the surface step SiH2I2* → SiH2I* + I* on the Ni termination of δ-Ni2Si(100) (cell axes b < a < c) covered beforehand with 2.9 PF3 per nm² (slab area 1.05 × 10⁻¹⁴ cm² per cell) was studied in rev-vdW-DF2 (remark: not checked against measurements; the layer rearranges into a higher form than its reference, and a lower one may exist; a pose with a barely broken bond is lower; an adsorbate has partly split; an adsorbed state may be short-lived; it may split as it lands), where its reaction energy with each species adsorbed separately equals -0.76 eV.
the formation of CH2CH2I* and H* from CH3CH2I* on the Ir(111) slab with Cp preadsorbed at a surface density of 1.9 nm⁻² (slab area 1.61 × 10⁻¹⁴ cm² per cell) was studied in optB88-vdW//rev-vdW-DF2 (remark: not checked against measurements; the layer has a lower arrangement that the search missed), where its reaction energy with each species adsorbed separately equals -0.10 eV.
the reaction SiH3CH3* → CH3* + SiH3* on Si-terminated CoSi2(111) precovered with 1.3 iPr-amd per nm² (1.49 nm² cell, iPr-amd: N,N'-diisopropylacetamidinate) was studied in optB88-vdW//rev-vdW-DF2 (remark: not checked against measurements), where its reaction energy with each species adsorbed separately equals -0.34 eV.
H transfer to the surface, AlH2(N(CH3)2)* → AlH(N(CH3)2)* + H*, on Al-terminated NiAl(100) was studied in optB88-vdW//rev-vdW-DF2 (remark: this method puts whole depositions too far uphill), where its reaction energy with each species adsorbed separately equals 0.05 eV.
the reaction Al(N(CH3)2)2Cl* → Al(N(CH3)2)Cl* + N(CH3)2* on Al/Cu-terminated η2-CuAl(001) (axes b < c < a) was studied in rev-vdW-DF2 (remark: this method puts whole depositions too far uphill), where its reaction energy with each species adsorbed separately equals 0.39 eV.
decomposition of adsorbed Zn(C2H5)2 to adsorbed Zn(C2H5) and adsorbed C2H5 on the W(110) surface was studied in rev-vdW-DF2 (remark: this method puts whole depositions too far uphill), where its reaction energy with each species adsorbed separately equals -0.83 eV.
Within RPBE//rev-vdW-DF2, CH3CHC* → CH2CHC* + H* on Pt(111) (remark: not checked against measurements) is found to have a reaction energy with each species adsorbed separately of 0.39 eV.
The reaction B-O + H2S → B-SH + H-O of one molecule with one B-O bond in BPSG with an atomic ratio B:P:Si = 3:2:14 (modeled as Si28B6P4O75) (single site chosen for a low-energy product: bond length 1.36 Å, B under attack bound to 3 O, departing O bound to 1 B and 1 Si with a bond angle of 149°) was studied in r2SCAN+rVV10 (remark: this method missed its lab check on reaction energies; the glass is a bond-switching model; other bonds change too), where its ΔrE relative to the infinitely separated molecule and glass, negative if exoergic equals -0.11 eV.
The reaction Sn-O + HF → Sn-F + H-O of one molecule with one Sn-O bond in amorphous ZnSnO3 (lowest found in a search over such bonds) was studied in r2SCAN+rVV10 (remark: this method missed its lab check on reaction energies; a learned potential made the glass; the search is unsure in glasses with a metal; the attacked bond doesn't fully break), where its ΔrE relative to the infinitely separated molecule and glass, negative if exoergic equals -1.05 eV.
Within r2SCAN+rVV10//rev-vdW-DF2, the reaction Cu(P(CH3)3)(acac)* → Cu(P(CH3)3)* + acac* on Al/Cu-terminated θ-CuAl2(101) (acac: acetylacetonate) (remark: this method puts whole depositions too far uphill) is found to have a reaction energy with each species adsorbed separately of -1.24 eV.
Within rev-vdW-DF2//r2SCAN+rVV10, the reaction Bi (adatom) + Si (top layer) → Bi (top layer) + Si (adatom) (an adatom's exchange into the top layer) on biaxially strained (−3.0%) clean Si(001)-(2×1) (slab model with a 2.22 nm² lateral cell) (remark: not checked against measurements) is found to have a ΔE_rxn of -0.04 eV and a reaction energy for forming the product at the most favourable site found of -0.13 eV.
The reaction O-H* + O-Ti(OEt)3* → (O)2Ti(OEt)2* + EtOH (later ligand exchange; following O-H* + Ti(OEt)4 → O-Ti(OEt)3* + EtOH; the grafted Ti is bonded to one O and one OH of the surface) on anatase TiO2(001) surface hydroxylated with 4.7 singly coordinated (terminal) OH per nm² (slab model with a 1.28 nm² lateral cell) was studied in HSE06-D3(BJ)//r2SCAN+rVV10 (remark: not checked against measurements), where its overall reaction energy, products separated equals 0.85 eV, its best-site reaction energy, products separated equals 0.79 eV, its ΔE(ads. products), pre-desorption reaction energy equals 0.28 eV and its desorption energy of the gas-phase product equals 0.58 eV.
Within optB88-vdW//rev-vdW-DF2, the reaction Rh(EtCp)* → Rh* + (EtCp)* on Rh(100) (remark: this method puts whole depositions too far uphill) is found to have a reaction energy with each species adsorbed separately of -0.24 eV.
The reaction Ti-O + H2 → Ti-H + H-O of one molecule with one Ti-O bond in SrTiO3 glass (lowest obtained in a survey of bonds of the same type) was studied in PBE0-D3(BJ) on r2SCAN+rVV10 geometries (remark: the same calculation in r2SCAN+rVV10 missed its lab check on reaction energies; a learned potential made the glass; the search is unsure in glasses with a metal; reducing the cations instead may be far more favourable; the attacked bond doesn't fully break), where its ΔrE relative to the infinitely separated molecule and glass, negative if exoergic equals -0.10 eV.
Within optB88-vdW//rev-vdW-DF2, SiH3CH3* splitting into CH3* and SiH3* on the (112) facet of tetragonal MoSi2, Si-terminated, with 12.1 O per nm² preadsorbed (slab area 1.24 × 10⁻¹⁴ cm² per cell) (remark: not checked against measurements; the surface itself rearranges; the layer rearranges into a higher form than its reference, and a lower one may exist; the layer has a lower arrangement that the search missed; may include a further rebuilding of the surface) is found to have a reaction energy with each species adsorbed separately of -0.43 eV.
the reaction CNH* → NH* + C* on Al-terminated D023-ZrAl3(110) was studied in rev-vdW-DF2 (remark: not checked against measurements), where its reaction energy with each species adsorbed separately equals -1.04 eV.
Within rev-vdW-DF2//r2SCAN+rVV10, the reaction O-AlEt2* + OH → O-AlEt(CH2CH2)* + H2O (hydrogen abstraction by a radical; following O-H* + AlEt3 → O-AlEt2* + C2H6; the grafted Al is bonded to one O and one OH of the surface) on α-cristobalite SiO2(101) with a single-silanol density of 4.9 nm⁻² (simulation box cross-sectional area: 1.63 nm2) (remark: not checked against measurements) is found to have an E(separated products) − E(separated reactants) of -1.10 eV, a ΔE (separated reactants → adsorbed products, before desorption) of -1.57 eV and an E_des of the gas-phase product of 0.47 eV.
Within rev-vdW-DF2//r2SCAN+rVV10, the reaction Zn(C2H5)2(g) → ZnC2H5* + C2H5* (dissociative adsorption; ZnC2H5 goes to the Ga rest atom and C2H5 to the Ga adatom) at an adatom and the nearest rest atom (bare Ga and bare Ga) on clean GaN(0001)-(2×2) surface with Ga adatoms (slab model with a 1.05 nm² lateral cell) (remark: not checked against measurements; one fragment hasn't reached its own site; other bonds change too) is found to have a reaction energy relative to the separated reactants of -1.66 eV.
the reaction HfCpNCl* → HfCpCl* + N* on Hf/N-terminated HfN(100) was studied in optB88-vdW//rev-vdW-DF2 (remark: this method puts whole depositions too far uphill), where its reaction energy with each species adsorbed separately equals 2.06 eV.
bond scission in Mo(NH3)P(PF3)3* to give Mo(NH3)P(PF3)2* and PF3* on a β-Mo2N(001) slab terminated by Mo and N atoms was studied in RPBE//rev-vdW-DF2 (remark: this method puts whole depositions too far uphill), where its reaction energy with each species adsorbed separately equals -0.83 eV.
the reaction RuO(cymene)* → Ru(cymene)* + O* on Ru(10-15) precovered with 8.9 O per nm² (1.69 nm² cell, cymene: p-cymene) was studied in RPBE//rev-vdW-DF2 (remark: this method puts whole depositions too far uphill; the layer rearranges into a higher form than its reference, and a lower one may exist; the layer rearranges into a lower form than its reference; the layer has a lower arrangement that the search missed; the search may have missed a lower arrangement of the layer), where its reaction energy with each species adsorbed separately equals -0.77 eV.
The reaction O-H* + O-AlMe2* → (O)2AlMe* + CH4 (later ligand exchange; following O-H* + AlMe3 → O-AlMe2* + CH4; the grafted Al is bonded to one O and one OH of the surface) on a-Ta2O5 surface, OH coverage 4.7 nm⁻² (slab model with a 1.27 nm² lateral cell) was studied in ωB97M-V//r2SCAN+rVV10 (remark: not checked against measurements; one patch of a glass that a learned potential made), where its overall reaction energy, products separated equals -0.02 eV, its best-site reaction energy, products separated equals -0.77 eV, its ΔE(ads. products), pre-desorption reaction energy equals -0.28 eV and its desorption energy of the gas-phase product equals 0.25 eV.
The reaction Al-O + NH3 → Al-NH2 + H-O of one molecule with one Al-O bond in amorphous Al3O3N (at one 1.86 Å bond picked as typical, with the attacked Al bonded to 5 O and 1 N, and the leaving O to 3 Al at angles of 129° and 140° to the bond) was studied in PBE0-D3(BJ) on r2SCAN+rVV10 geometries (remark: the same calculation in r2SCAN+rVV10 missed its lab check on reaction energies; a learned potential made the glass; other bonds change too; the search is unsure in glasses with a metal; includes a lasting rearrangement of the glass), where its ΔrE relative to the infinitely separated molecule and glass, negative if exoergic equals 2.17 eV.
Within optB88-vdW//rev-vdW-DF2, SiH3Cl* dissociating to SiH3* + Cl* on Co/Si-terminated CoSi(100) at 1.3 iPr-amd/nm² (1.56 nm² cell, iPr-amd: N,N'-diisopropylacetamidinate) (remark: not checked against measurements; it may split as it lands) is found to have a reaction energy with each species adsorbed separately of -0.12 eV.
The reaction Ga-O + HF → Ga-F + H-O of one molecule with one Ga-O bond in Ga2O3 glass (for one 1.78 Å Ga–O bond selected for low product energy, attacked Ga coordinated by 4 O, leaving O by 2 Ga, Ga–O–Ga angle 140°) was studied in r2SCAN+rVV10 (remark: this method missed its lab check on reaction energies; a learned potential made the glass; other bonds change too; the search is unsure in glasses with a metal; the molecule falls apart with no barrier; the attacked bond doesn't fully break), where its ΔrE relative to the infinitely separated molecule and glass, negative if exoergic equals -1.88 eV.
Within HSE06-D3(BJ)//r2SCAN+rVV10, the reaction AlMe3 → AlMe2* + Me* (dissociative adsorption) on bare β-Si3N4(0001) (simulation box cross-sectional area: 1.50 nm2) (remark: not checked against measurements; other bonds change too) is found to have a reaction energy relative to the separated reactants of -6.32 eV.
Within optB88-vdW//rev-vdW-DF2, the reaction Al(C2H5)2(EtCp)* → Al(C2H5)(EtCp)* + C2H5* on Al-terminated Ni2Al3(10-11) (remark: this method puts whole depositions too far uphill; an adsorbate's ring lies on the surface, and has nearly left its metal) is found to have a reaction energy with each species adsorbed separately of -0.50 eV.
The reaction La-O + HBr → La-Br + H-O of one molecule with one La-O bond in La2Si2O7 glass (attack at the La of one LaO6 unit, on a typical 2.46 Å bond whose leaving O is linked to 1 Si and 2 La at 120° and 132° to it) was studied in r2SCAN on r2SCAN+rVV10 geometries (remark: the same calculation in r2SCAN+rVV10 missed its lab check on reaction energies; a learned potential made the glass; other bonds change too; the search is unsure in glasses with a metal; the molecule falls apart with no barrier; includes a lasting rearrangement of the glass), where its ΔrE relative to the infinitely separated molecule and glass, negative if exoergic equals 0.47 eV.
The reaction Al-O + HCl → Al-Cl + H-O of one molecule with one Al-O bond in HfAl2O5 glass (lowest obtained in a survey of bonds of the same type) was studied in r2SCAN+rVV10 (remark: this method missed its lab check on reaction energies; a learned potential made the glass; the search is unsure in glasses with a metal; includes a lasting rearrangement of the glass), where its ΔrE relative to the infinitely separated molecule and glass, negative if exoergic equals -0.41 eV.
Within RPBE//r2SCAN+rVV10, the reaction SbH* → Sb* + H* (decomposition of an adsorbed fragment; the group's H moves to a surface Ge atom that is bonded to its site) bridging neighbouring atoms of two dimers in one row (Ge and Ge) on otherwise clean Si(001)-2×1, with its top layer of Ge (2.36 nm² cell) (remark: not checked against measurements; a state with two lone dangling bonds may have a lower, spin-polarized form) is found to have a ΔEr of -0.24 eV.
the reaction H2* → 2 H* on Si-terminated MnP-type RhSi(011) (axes b < a < c) precovered with 12.6 Si per nm² (slab area 1.58 × 10⁻¹⁴ cm² per cell) was studied in optB88-vdW//rev-vdW-DF2 (remark: not checked against measurements; the search may have missed a lower arrangement of the layer), where its reaction energy with each species adsorbed separately equals -0.62 eV.
The reaction In-O + CH3OH → In-OCH3 + H-O of one molecule with one In-O bond in In2O3 glass (site picked for a low product: 2.12 Å bond, attacked In coordinated by 6 O, leaving O coordinated by 4 In at 94°, 94°, 115° to the bond) was studied in r2SCAN on r2SCAN+rVV10 geometries (remark: the same calculation in r2SCAN+rVV10 missed its lab check on reaction energies; a learned potential made the glass; other bonds change too; the search is unsure in glasses with a metal; the molecule splits at another bond first; the attacked bond doesn't fully break), where its ΔrE relative to the infinitely separated molecule and glass, negative if exoergic equals 0.93 eV.